DFT results

Q: What does r2SCAN give for NbWS4 (Cmmm) (remark: doubtful: it includes the strain energy of another functional's geometry)?
A: The formation energy is -0.72 eV/atom.

Task: estimate the r2SCAN result for Fe$_{3}$Au (Pm$\bar{3}$m).
Answer: magnetic moment 2.22 μB/atom

Task: estimate the HSE06@PBE result for Li$_{2}$TaNbO$_{6}$ (R3).
Answer: theoretical smallest direct gap 5.471 eV

Q: What does SCAN give for Sr$_{2}$TiSnO$_{6}$ (P4/mmm)?
A: The theoretical smallest direct gap is 3.432 eV.

Task: estimate the PBEsol result for TaNiAl$_{2}$ (I4/mmm).
Answer: lattice constant a 3.851 Å, lattice constant c 7.803 Å, density 8.425 g/cm³, mean distance to the nearest neighbour 2.723 Å, shortest distance from Ni to its first shell of neighbours 2.723 Å and longest distance from Ni to its first shell of neighbours 2.741 Å

Task: estimate the GW (G0W0 from PBE) result for InAl2N3 (Immm).
Answer: theoretical band gap 3.39 eV

Task: estimate the HSE06@PBE result for BaSnF6 (R-3).
Answer: theoretical band gap 7.74 eV

Task: estimate the optB86b-vdW result for Sn$_{2}$CdO$_{3}$ (Cmm2).
Answer: density of states within about 0.4 eV of the Fermi level 0.084 states/eV per atom